Relaxed structures from a DFT study of interstitial Be at the In core of the 90° Shockley partial in InP (F-43m)

They can include metastable forms and reference structures, such as a clean host or a free molecule. Learned potentials proposed many of the starting structures, and made any amorphous part.

The defect in the dipole's cell (BeIn288P288, charge +1, net moment 1 μB), relaxed in r2SCAN:
577
Lattice="20.4103 -20.5032 0.021 22.9027 20.5032 -0.0398 0 0 16.707" pbc="T T T"
P 11.414 -10.67 0.019
In 21.084 -9.823 0.005
P 21.136 -7.263 0.003
P 28.302 -7.269 0.005
In 8.94 -6.393 0.006
In 23.545 -6.396 0.003
In 30.702 -6.432 0.023
P 30.778 -3.874 0.005
P 37.688 -3.932 -0.002
P 23.694 -3.837 -0.004
In 18.941 -2.991 -0.003
P 19.375 -0.455 -0.008
P 3.53 -0.447 0.045
P 36.874 2.932 -0.005
P 22.072 2.991 -0.007
P 14.979 3.141 0.017
In 17.385 3.917 0.012
In 24.495 3.865 -0.012
P 10.261 6.364 0
P 17.434 6.449 0.013
P 24.598 6.42 -0.005
P 31.881 6.358 0.034
In 12.649 7.228 -0.011
In 34.304 7.244 -0.008
In 19.834 7.287 0.002
In 27.021 7.261 -0.001
P 12.643 9.765 -0.001
P 19.835 9.833 0.006
P 27.049 9.823 -0.008
In 15.037 10.619 0.036
In 22.234 10.692 -0.008
In 29.468 10.673 0.003
P 22.179 13.247 -0.015
P 29.431 13.238 -0.021
In 17.386 14.026 -0.003
In 24.582 14.099 -0.023
In 19.633 17.492 -0.03
In 14.837 0.621 0.129
In 31.873 3.774 0.103
P 15.002 13.163 0.086
In 33.178 -3.073 0.266
P 33.929 -0.619 0.878
In 12.233 0.506 1.022
P 36.004 -0.62 1.766
P 12.739 -3.689 1.938
In 12.667 -6.295 2.034
P 30.043 -0.497 1.998
In 25.394 0.445 1.994
In 40.851 0.443 2.047
In 6.709 3.925 2.035
In 9.046 7.292 2.034
In 23.221 17.508 2.048
P 22.853 20.057 2.047
P 17.618 -17.511 2.094
In 20.022 -16.649 2.097
P 19.906 -14.094 2.095
P 27.067 -14.043 2.076
In 15.023 -13.272 2.099
In 22.307 -13.236 2.095
P 15.034 -10.687 2.092
P 22.282 -10.681 2.091
P 29.448 -10.678 2.084
In 31.859 -9.895 2.093
In 10.214 -9.773 2.111
In 17.461 -9.831 2.096
In 24.677 -9.813 2.093
P 31.847 -7.363 2.093
P 17.519 -7.261 2.098
P 24.719 -7.262 2.089
P 10.231 -7.178 2.093
In 19.946 -6.409 2.093
In 27.121 -6.42 2.088
P 27.227 -3.865 2.076
P 5.214 -3.821 2.098
P 20.103 -3.847 2.096
In 36.518 -3.127 2.103
In 15.286 -2.96 2.054
In 22.53 -2.967 2.082
In 29.625 -3.035 2.088
In 7.629 -2.931 2.118
P 15.942 -0.464 2.131
P 22.949 -0.428 2.063
In 4.75 0.439 2.108
In 18.326 0.432 2.116
P 4.367 2.983 2.073
P 18.509 2.987 2.093
P 25.709 2.993 2.064
In 35.542 3.71 2.084
In 28.169 3.821 2.07
In 13.747 3.865 2.125
In 20.911 3.861 2.087
P 35.505 6.314 2.068
P 13.803 6.405 2.1
P 21.003 6.414 2.09
P 28.243 6.391 2.08
In 16.219 7.235 2.103
In 30.678 7.236 2.127
In 23.409 7.282 2.086
P 16.229 9.781 2.119
P 23.434 9.84 2.083
P 30.704 9.822 2.093
In 18.623 10.652 2.095
In 25.846 10.695 2.08
P 18.578 13.204 2.094
P 25.808 13.257 2.069
In 20.964 14.081 2.076
In 28.222 14.119 2.069
P 20.836 16.636 2.058
In 34.228 -6.531 2.218
P 7.207 -0.387 2.205
P 11.338 2.845 2.155
P 33.034 2.877 2.239
P 34.168 -3.999 2.387
In 32.361 0.398 2.635
Be 10.876 1.086 3.357
P 12.304 -0.375 3.824
In 28.835 0.424 4.037
In 37.104 0.42 3.993
P 13.862 -7.182 4.146
In 11.572 -2.907 4.087
P 26.446 -0.44 4.132
P 39.589 -0.439 4.073
In 39.282 3.835 4.136
P 10.258 6.557 4.146
P 24.442 16.651 4.14
In 19.643 17.527 4.137
P 21.221 -17.519 4.184
In 23.609 -16.649 4.188
P 16.273 -14.105 4.181
P 23.498 -14.099 4.185
In 18.69 -13.249 4.182
In 25.883 -13.231 4.184
P 11.419 -10.681 4.192
P 18.676 -10.688 4.179
P 25.85 -10.687 4.181
In 28.247 -9.866 4.178
In 13.83 -9.775 4.17
In 21.087 -9.831 4.18
P 21.141 -7.273 4.176
P 28.251 -7.329 4.178
In 30.664 -6.587 4.187
In 16.315 -6.376 4.181
In 23.546 -6.401 4.175
In 9.024 -6.266 4.184
P 30.643 -4.068 4.16
P 37.707 -3.901 4.203
P 16.438 -3.807 4.186
P 23.688 -3.846 4.168
P 9.04 -3.645 4.178
In 3.938 -2.988 4.178
In 18.912 -2.973 4.178
In 26.096 -2.985 4.163
P 3.555 -0.443 4.168
P 19.37 -0.44 4.245
In 1.14 0.435 4.154
In 21.805 0.44 4.181
In 14.752 0.451 4.164
In 8.448 0.684 4.204
P 29.358 2.946 4.181
P 14.94 2.993 4.175
P 22.087 2.991 4.171
P 36.85 2.967 4.155
P 7.824 3.165 4.168
In 17.345 3.853 4.179
In 24.511 3.858 4.157
In 10.17 4.061 4.225
P 17.406 6.4 4.19
P 24.615 6.421 4.166
P 31.877 6.351 4.237
In 34.307 7.229 4.162
In 12.676 7.31 4.184
In 19.808 7.26 4.177
In 27.037 7.28 4.165
P 12.646 9.837 4.181
P 19.826 9.811 4.179
P 27.078 9.851 4.163
In 15.057 10.625 4.214
In 22.224 10.682 4.171
In 29.499 10.727 4.172
P 22.175 13.237 4.164
P 29.503 13.314 4.153
In 17.395 14.051 4.188
In 24.576 14.095 4.155
In 31.857 3.766 4.323
P 15.028 13.157 4.261
In 32.934 -3.118 4.466
P 32.253 -0.637 5.108
P 30.175 -0.636 5.948
In 11.039 0.621 5.918
P 36.131 -0.495 6.141
P 12.739 -3.704 6.242
In 29.587 -3.127 6.236
In 7.628 -2.905 6.247
P 7.157 -0.365 6.185
In 4.723 0.445 6.237
In 40.832 0.433 6.156
In 25.364 0.459 6.249
P 11.418 3.113 6.231
In 28.135 3.853 6.243
P 25.812 13.255 6.241
In 28.225 14.119 6.238
P 20.84 16.654 6.229
In 23.226 17.523 6.227
P 22.868 20.073 6.196
P 17.6 -17.517 6.267
In 20.012 -16.66 6.271
P 19.899 -14.103 6.273
P 27.073 -14.031 6.291
In 15.066 -13.228 6.269
In 22.301 -13.245 6.276
P 15.05 -10.656 6.254
P 22.275 -10.689 6.272
P 29.45 -10.658 6.277
In 31.859 -9.866 6.298
In 10.215 -9.776 6.278
In 17.476 -9.819 6.264
In 24.671 -9.821 6.269
P 17.531 -7.257 6.255
P 24.707 -7.272 6.267
P 31.848 -7.333 6.3
P 10.229 -7.181 6.272
In 19.956 -6.409 6.263
In 27.111 -6.449 6.27
In 12.667 -6.308 6.251
P 20.109 -3.852 6.256
P 27.192 -3.899 6.263
P 5.221 -3.819 6.258
In 22.535 -2.977 6.259
In 36.506 -3.037 6.273
In 15.256 -2.921 6.292
P 22.955 -0.439 6.264
In 18.118 0.435 6.304
P 4.37 2.99 6.261
P 18.486 2.977 6.27
P 25.691 3.004 6.256
In 20.899 3.847 6.256
In 35.633 3.837 6.279
In 6.711 3.936 6.299
In 13.844 3.897 6.275
P 13.837 6.436 6.262
P 20.999 6.406 6.262
P 28.232 6.415 6.261
P 35.553 6.402 6.254
In 9.051 7.312 6.267
In 16.242 7.261 6.286
In 23.408 7.273 6.252
In 30.665 7.262 6.302
P 16.243 9.802 6.302
P 23.436 9.834 6.255
P 30.699 9.84 6.266
In 18.639 10.658 6.27
In 25.849 10.69 6.251
P 18.594 13.205 6.267
In 20.974 14.098 6.25
In 34.24 -6.519 6.364
P 15.635 -0.377 6.391
P 33.215 2.936 6.419
P 34.19 -3.982 6.469
In 33.83 0.45 6.814
P 10.525 -0.487 8.107
In 29.132 0.43 8.182
In 37.356 0.397 8.185
In 13.838 -9.805 8.347
P 13.891 -7.227 8.317
In 16.333 -6.402 8.345
P 16.484 -3.843 8.337
In 11.284 -2.978 8.259
In 18.934 -2.989 8.347
In 26.106 -2.962 8.346
P 19.359 -0.453 8.336
P 39.751 -0.452 8.283
P 26.64 -0.436 8.262
In 1.157 0.43 8.331
In 21.769 0.444 8.326
P 36.876 2.934 8.348
P 7.919 3.02 8.343
P 22.072 2.991 8.348
P 29.392 2.974 8.309
In 39.285 3.848 8.327
In 24.494 3.867 8.342
P 24.598 6.422 8.348
P 10.255 6.463 8.335
In 34.304 7.245 8.346
P 27.051 9.829 8.345
In 22.242 10.7 8.345
P 29.437 13.249 8.334
P 22.189 13.256 8.338
In 17.393 14.036 8.35
In 24.593 14.11 8.331
P 24.467 16.667 8.313
In 19.638 17.497 8.322
P 21.217 -17.522 8.36
In 23.601 -16.651 8.372
P 16.276 -14.093 8.362
P 23.506 -14.094 8.363
In 18.693 -13.24 8.363
In 25.879 -13.18 8.369
P 11.414 -10.669 8.373
P 18.673 -10.678 8.358
P 25.869 -10.639 8.362
In 21.086 -9.824 8.36
In 28.273 -9.809 8.368
P 21.139 -7.264 8.357
P 28.303 -7.262 8.364
In 8.945 -6.379 8.362
In 23.548 -6.398 8.358
In 30.705 -6.429 8.379
P 30.779 -3.87 8.36
P 37.692 -3.923 8.351
P 8.851 -3.814 8.353
P 23.696 -3.839 8.351
In 3.971 -2.973 8.357
P 3.607 -0.425 8.358
In 8.142 0.458 8.376
P 15.008 3.11 8.368
In 10.275 3.93 8.371
In 17.389 3.913 8.362
P 17.446 6.45 8.369
P 31.881 6.358 8.387
In 12.659 7.272 8.354
In 19.841 7.292 8.354
In 27.022 7.265 8.351
P 12.651 9.803 8.351
P 19.844 9.839 8.359
In 15.048 10.639 8.391
In 29.47 10.681 8.356
P 15.008 13.181 8.439
In 14.557 0.598 8.541
In 31.873 3.774 8.456
In 33.179 -3.07 8.621
P 33.93 -0.616 9.233
In 12.08 0.599 9.829
P 36.006 -0.618 10.118
P 12.761 -3.736 10.281
In 25.394 0.445 10.342
P 17.62 -17.51 10.445
In 20.024 -16.649 10.449
P 19.908 -14.094 10.448
P 27.077 -14.045 10.437
P 15.033 -10.688 10.442
P 22.283 -10.682 10.447
In 17.459 -9.83 10.446
P 17.517 -7.261 10.445
P 24.72 -7.262 10.447
P 10.228 -7.18 10.448
In 19.944 -6.408 10.444
In 12.671 -6.321 10.38
P 27.228 -3.867 10.433
P 20.1 -3.847 10.445
In 22.527 -2.967 10.433
In 29.626 -3.037 10.445
In 15.286 -2.935 10.405
P 30.043 -0.498 10.353
P 22.949 -0.428 10.404
In 40.865 0.445 10.388
P 4.382 2.981 10.432
P 11.426 3.025 10.423
P 18.507 2.984 10.447
P 25.707 2.993 10.418
In 35.542 3.71 10.436
In 28.168 3.82 10.423
In 6.731 3.919 10.412
In 20.905 3.86 10.442
In 13.784 3.952 10.428
P 35.505 6.314 10.421
P 21.005 6.414 10.444
P 28.241 6.391 10.433
In 9.058 7.293 10.422
In 23.409 7.283 10.439
P 23.436 9.841 10.437
P 30.701 9.821 10.444
In 18.639 10.671 10.449
In 25.847 10.697 10.434
P 18.587 13.219 10.447
P 25.811 13.259 10.424
In 20.973 14.091 10.428
In 28.224 14.121 10.428
P 20.842 16.644 10.41
In 23.227 17.514 10.399
P 22.872 20.063 10.372
In 15.023 -13.272 10.451
In 22.31 -13.238 10.451
P 29.451 -10.676 10.45
In 31.86 -9.889 10.455
In 10.21 -9.772 10.465
In 24.68 -9.813 10.455
P 31.848 -7.357 10.45
In 27.123 -6.423 10.451
P 5.224 -3.819 10.455
In 36.518 -3.125 10.456
In 7.643 -2.928 10.484
P 15.913 -0.445 10.452
In 4.768 0.436 10.471
In 18.288 0.43 10.453
P 13.843 6.479 10.453
In 30.676 7.235 10.48
In 16.25 7.273 10.456
P 16.247 9.813 10.473
In 34.229 -6.527 10.573
P 7.222 -0.385 10.569
P 33.033 2.876 10.592
P 34.169 -3.996 10.742
In 32.361 0.397 10.991
P 12.344 -0.448 12.191
In 37.108 0.419 12.344
In 11.634 -2.91 12.432
P 39.595 -0.438 12.415
In 28.834 0.423 12.39
P 21.216 -17.52 12.537
In 23.606 -16.654 12.54
P 16.271 -14.104 12.534
P 23.501 -14.102 12.54
In 18.688 -13.248 12.533
In 25.89 -13.239 12.542
P 11.417 -10.684 12.543
P 18.672 -10.687 12.531
P 25.852 -10.693 12.54
In 28.254 -9.88 12.55
In 13.83 -9.782 12.523
In 21.084 -9.83 12.533
P 21.137 -7.271 12.529
P 28.253 -7.34 12.54
P 13.862 -7.194 12.499
In 30.664 -6.591 12.546
In 16.312 -6.38 12.529
In 23.542 -6.399 12.529
In 9.024 -6.252 12.54
P 30.643 -4.071 12.517
P 16.436 -3.813 12.531
P 23.685 -3.844 12.521
P 9.063 -3.639 12.54
In 3.932 -2.997 12.531
In 18.907 -2.975 12.528
In 26.094 -2.984 12.516
P 3.531 -0.453 12.507
P 26.443 -0.439 12.483
In 1.125 0.432 12.498
In 14.73 0.408 12.524
In 21.813 0.44 12.522
P 29.357 2.945 12.534
P 14.922 2.974 12.495
P 22.084 2.991 12.526
P 36.85 2.966 12.508
P 7.868 3.115 12.51
In 17.316 3.839 12.525
In 39.281 3.836 12.488
In 10.26 3.94 12.526
In 24.508 3.858 12.511
P 17.408 6.392 12.541
P 24.614 6.42 12.52
P 10.261 6.474 12.505
In 34.306 7.227 12.514
In 12.655 7.297 12.539
In 19.807 7.256 12.53
In 27.036 7.278 12.518
P 12.643 9.828 12.539
P 19.826 9.808 12.533
P 27.077 9.848 12.517
In 22.223 10.679 12.525
In 29.499 10.725 12.525
P 22.171 13.234 12.517
P 29.505 13.31 12.508
In 17.393 14.051 12.541
In 24.572 14.09 12.509
P 24.435 16.645 12.493
In 19.642 17.527 12.489
P 37.706 -3.901 12.556
P 19.386 -0.444 12.564
P 31.876 6.349 12.589
In 15.052 10.622 12.568
P 15.027 13.155 12.615
In 8.325 0.597 12.69
In 31.856 3.765 12.676
In 32.933 -3.119 12.822
P 32.252 -0.638 13.463
In 10.816 0.567 13.922
P 30.173 -0.636 14.302
P 36.133 -0.497 14.493
In 40.824 0.43 14.508
P 22.857 20.069 14.545
P 17.594 -17.52 14.62
In 20.005 -16.661 14.623
P 19.895 -14.103 14.625
P 27.075 -14.063 14.644
In 15.064 -13.227 14.624
In 22.297 -13.246 14.625
P 15.047 -10.655 14.613
P 22.272 -10.689 14.624
P 29.456 -10.712 14.64
In 10.213 -9.78 14.63
In 17.474 -9.82 14.618
In 24.667 -9.822 14.62
P 17.527 -7.257 14.608
P 24.704 -7.272 14.62
P 10.228 -7.188 14.624
In 19.952 -6.408 14.616
In 27.108 -6.448 14.623
In 12.669 -6.325 14.609
P 5.195 -3.853 14.61
P 20.106 -3.85 14.608
P 27.19 -3.898 14.616
P 12.746 -3.735 14.609
In 29.585 -3.127 14.59
In 15.256 -2.953 14.644
In 22.532 -2.975 14.612
In 36.504 -3.041 14.627
In 7.601 -2.939 14.597
P 6.974 -0.446 14.614
P 22.954 -0.437 14.615
In 4.604 0.424 14.628
In 18.188 0.432 14.636
In 25.363 0.46 14.601
P 4.361 2.98 14.612
P 11.425 2.988 14.594
P 18.475 2.981 14.623
P 25.69 3.004 14.608
In 20.891 3.847 14.61
In 35.633 3.836 14.632
In 6.72 3.898 14.609
In 13.802 3.86 14.583
In 28.135 3.852 14.596
P 13.832 6.407 14.608
P 20.996 6.403 14.618
P 28.232 6.414 14.614
P 35.552 6.401 14.607
In 9.07 7.244 14.618
In 16.229 7.249 14.627
In 23.404 7.267 14.607
P 23.429 9.826 14.61
P 30.698 9.836 14.62
In 18.632 10.651 14.62
In 25.842 10.677 14.604
P 18.589 13.199 14.62
P 25.797 13.238 14.595
In 20.968 14.092 14.603
In 28.209 14.095 14.588
P 20.833 16.649 14.582
In 23.218 17.519 14.579
In 31.853 -9.883 14.655
P 31.846 -7.348 14.658
In 34.237 -6.527 14.719
P 15.735 -0.417 14.702
In 30.665 7.259 14.656
P 16.237 9.792 14.654
P 34.188 -3.989 14.824
P 33.215 2.935 14.772
In 33.831 0.449 15.167
P 10.492 -0.515 16.27
In 29.129 0.431 16.535
In 37.355 0.394 16.54
In 11.255 -2.97 16.588
P 39.75 -0.455 16.641
P 26.637 -0.434 16.617
P 21.206 -17.522 16.713
In 23.592 -16.651 16.714
P 16.274 -14.094 16.717
P 23.499 -14.094 16.714
In 18.691 -13.241 16.716
In 25.874 -13.188 16.705
P 18.671 -10.678 16.712
P 25.867 -10.646 16.71
In 13.837 -9.802 16.709
In 28.272 -9.817 16.707
P 13.888 -7.223 16.686
In 16.335 -6.41 16.703
P 16.489 -3.85 16.696
P 8.835 -3.833 16.706
In 3.954 -2.986 16.704
In 26.103 -2.959 16.697
In 1.103 0.427 16.704
In 8.123 0.396 16.696
In 21.784 0.443 16.687
P 7.868 2.962 16.689
P 29.392 2.974 16.662
In 10.223 3.812 16.681
In 39.283 3.847 16.682
P 24.451 16.656 16.667
